formula  case  method  remark  result
splitting of surface-bound Zn(C₂H₅)(acac) into Zn(C₂H₅)* and acac* at Ru(0001)  acac: acetylacetonate  harmonic transition-state theory on RPBE//rev-vdW-DF2  -  log10 of the forward rate coefficient in s⁻¹ at 200 °C 13.0; log10 of the forward rate coefficient in s⁻¹ at 300 °C 13.1; log10 of the forward rate coefficient in s⁻¹ at 400 °C 13.1; lg(k_rev/s⁻¹) at 300 °C, site-normalised, unit coverages 8.3; log10 of the fraction of gas-phase collisions with the surface that lead to reaction at 300 °C -7.0
SiCl₃N(C(CH₃)(NCH₃))(CH₃)_ad → Me-amd_ad + SiCl₃_ad at the (011) surface of IrSi (Si-terminated, axis convention b < a < c)  Me-amd: N,N'-dimethylacetamidinate  harmonic transition-state theory on RPBE//rev-vdW-DF2  a lower, chelated state may have been missed; only an estimate, as no saddle converged; the reactant is unbound in this method, so this means little  log10 of the forward rate coefficient in s⁻¹ at 200 °C 3.4; log10 of the forward rate coefficient in s⁻¹ at 300 °C 5.1; log10 of the forward rate coefficient in s⁻¹ at 400 °C 6.3